crystal; space group; case; method; remark; result
O vacancy with added H near the amorphous Al2O3/amorphous InGaZnO4 interface; -; 0.2 angstroms inside the InGaZnO4 (amorphous) from interface 1; r2SCAN; "one site in one model; a metastable level in HSE06; the glass itself may hold the carrier; the passivant doesn't stay bonded at the defect; its depth differs with its charge; the same calculation in HSE06 missed its lab check"; transition level above valence band of amorphous InGaZnO4 (+2/+1) 0.39 eV
low-density a-InGaZnO4 (ρ = 4.75 g/cm³); -; "In atom (bonded to 5 O; 3.96 Å from the defect) at an O vacancy (charge 0; the missing O was bonded to 2 In and 1 Zn; nearest metals Zn at 1.6 Å, In at 1.9 Å, In at 2.5 Å, Ga at 3.0 Å and Ga at 3.5 Å)"; LAK on r²SCAN geometries; "such values missed their lab check, which had only other elements; a learned potential made the glass"; quadrupole coupling C_Q of ¹¹⁵In 129 MHz
monoclinic (P21/c) HfO2 with Cd on 9.38% of the cation sites and compensating vacancies on 4.69% of the O sites; -; stress-free, one quasi-random Hf29Cd3O61 cell; r²SCAN+rVV10; not checked against measurements; "Hill bulk modulus 197 GPa; Hill shear modulus 89 GPa"
In3AlAs4; No. 215; point defect Y_In, ordered alloy, chemical potentials referenced to the elemental phases; r²SCAN+rVV10 with HSE06 band edges; not checked against measurements; "formation energy with Fermi level in mid gap -1.19 eV; most stable charge with Fermi level in mid gap 0.00 e"